Calculated properties

| compound | space group | theory | result |
|---|---|---|---|
| Ba2MnO4 | #62 | r2SCAN+U | Mn-site Vzz -9.80 ×10²¹ V/m²; EFG asymmetry parameter η at the Mn site 0.57; size of the Mn NMR quadrupolar coupling CQ 78.2 MHz; position of the highest-frequency peak in the manganese NQR spectrum 22.2 MHz |
| AlCrCu2O4 | #164 | r2SCAN+U | per-atom electron population of the occupied O(2p) states 5.1; occupied O 2p band center relative to the valence band maximum -5.06 eV |
| BGa2Pd6 | #225 | DFT-r2SCAN | Pd-site Vzz -3.84 ×10²¹ V/m²; EFG asymmetry parameter η at the Pd site 0.00; size of the Pd NMR quadrupolar coupling CQ 61.3 MHz; position of the highest-frequency peak in the palladium NQR spectrum 18.4 MHz; Ga-site Vzz 0.00 ×10²¹ V/m²; B-site Vzz 0.00 ×10²¹ V/m² |
| CrO4V | #74 | r2SCAN+U | mean atoms-in-molecules (AIM) charge on Cr 1.95 e; mean atoms-in-molecules (AIM) charge on V 2.34 e; mean atoms-in-molecules (AIM) charge on O -1.07 e |
| F6Fr2IrRb | #225 | DFT-r2SCAN | average Bader volume per Fr atom 38.8 Å³; average Bader volume per Rb atom 23.2 Å³; average Bader volume per Ir atom 13.7 Å³; average Bader volume per F atom 15.1 Å³ |
| C13H13F3O2 | #2 | r2SCAN+rVV10 | elastic stiffness constant C24 -4.0 GPa; elastic stiffness constant C25 0.3 GPa; elastic stiffness constant C26 1.5 GPa; elastic stiffness constant C34 -2.0 GPa; elastic stiffness constant C35 0.0 GPa; elastic stiffness constant C36 -0.9 GPa |
| I6NaSr2Tl | #146 | r2SCAN+rVV10 | computed minimum direct band gap 4.06 eV; computed band gap in the presence of spin-orbit coupling 3.65 eV |
| In5Zn3 | #2 | DFT-r2SCAN | free-carrier plasma frequency 5.16 eV; root-mean-square Fermi velocity 8.06 ×10⁵ m/s; λ × ρ0 16.1 ×10⁻¹⁶ Ω m²; lowest plasma frequency ωp 4.78 eV; max. plasma freq. 5.57 eV; electrical resistivity times electron mean free path (ρ·λ) for transport along the best axis 14.1 ×10⁻¹⁶ Ω m² |
| Y2Co | Pnma | DFT-r2SCAN | product of resistivity and electron mean free path along the least favourable axis 41.8 ×10⁻¹⁶ Ω m² |
| Mn3Ni2P3Rh | #38 | DFT-r2SCAN | manganese 3d density of states at the Fermi energy per eV per manganese atom 0.44; nickel 3d density of states at the Fermi energy per eV per nickel atom 0.28; rhodium 4d density of states at the Fermi energy per eV per rhodium atom 0.36; phosphorus 3p density of states at the Fermi energy per eV per phosphorus atom 0.19 |
| BiPbPdRb | #160 | DFT-HSE06 | computed bandgap 0.0 eV |
| CrF2MgO8P2V | #1 | r2SCAN+U | chromium site moment 2.38 μB; vanadium site moment 1.49 μB |
| S2ScTl | #194 | DFT-r2SCAN | bulk-to-shear modulus ratio 1.78; speed of longitudinal sound waves 4.17 km/s; transverse sound velocity 2.36 km/s; average elastic wave velocity vm 2.62 km/s; Debye temperature 274 K; κph,min 0.61 W/m·K |
| BiIn2SnTe4 | #10 | r2SCAN+rVV10 | C_abs/V of a small sphere in water (400–700 nm) 10 μm²/μm³; C_abs/V of a small sphere in water (700–1350 nm) 2.8 μm²/μm³ |
| AgBr6Li2Sb | #146 | r2SCAN+SOC | spin splitting of the valence band 16 meV; linear spin-splitting coefficient for holes 0.18 eV Å; conduction band spin-splitting energy 58 meV; conduction band spin splitting parameter αc 0.23 eV Å |
| Cm3SiS6Cl | #4 | DFT-r2SCAN | Si-site Vzz -0.97 ×10²¹ V/m²; EFG asymmetry parameter η at the Si site 0.15; Cl-site Vzz -7.02 ×10²¹ V/m²; EFG asymmetry parameter η at the Cl site 0.36; size of the Cl NMR quadrupolar coupling CQ 13.9 MHz; position of the highest-frequency peak in the chlorine NQR spectrum 7.08 MHz |
| LaN6Zr4 | #63 | DFT-r2SCAN | VLT (10 nm film) 81 %; spectral width of the indefinite-permittivity range 0.31 eV; ⟨ε2^inter⟩ (800–2500 nm) 8.9 |
| AgCaSTe2Y | #63 | r2SCAN+rVV10 | conduction-band density-of-states effective mass 0.64 m_e; conduction band effective density of states Nc at room temperature 1.3e+19 cm⁻³; energy separation between the two lowest conduction bands 0.28 eV; effective hole mass 0.61 m_e; valence-band density-of-states effective mass 0.66 m_e; VB effective density of states at room temperature 1.4e+19 cm⁻³ |
| La6Sn3O2 | I4/mmm | DFT-r2SCAN | lanthanum 5d density of states at the Fermi energy per eV per lanthanum atom 0.66; lanthanum 4f density of states at the Fermi energy per eV per lanthanum atom 0.080; tin 5s density of states at the Fermi energy per eV per tin atom 0.003; tin 5p density of states at the Fermi energy per eV per tin atom 0.22; oxygen 2p density of states at the Fermi energy per eV per oxygen atom 0.031 |
| GeWO4 | C2/c | r2SCAN+U | electron effective mass along b 1.1 m_e; me* (24° from c*) 1.9 m_e; electron effective mass me* at 4° to [10−1] 3.2 m_e |
| MnNi2Pt3 | #65 | DFT-r2SCAN | magnitude of the Mn spin magnetic moment with spin-orbit coupling 3.92 μB; magnitude of the Pt spin magnetic moment with spin-orbit coupling 0.20 μB; total spin magnetic moment with spin-orbit coupling 2.30 μB per formula unit |
| Sc3CuAl3Sn2 | P-62m | DFT-r2SCAN | bulk modulus K 86 GPa |
| AgBr4KZn | #11 | r2SCAN+rVV10 | computed minimum direct band gap 3.23 eV |
| Fe3NiRh4 | #47 | DFT-r2SCAN | mean atoms-in-molecules (AIM) charge on Fe 0.70 e; mean atoms-in-molecules (AIM) charge on Ni 0.18 e; mean atoms-in-molecules (AIM) charge on Rh -0.57 e |